At the r²SCAN level, orthorhombic CaNiIn4 (#63) (remark: not checked against measurements) shows a squared Drude plasma frequency (ħω_p)² along a of 36.0 eV², a b-axis Drude plasma energy squared of 17.8 eV² and a square of the intraband plasma energy along the c axis of 24.5 eV².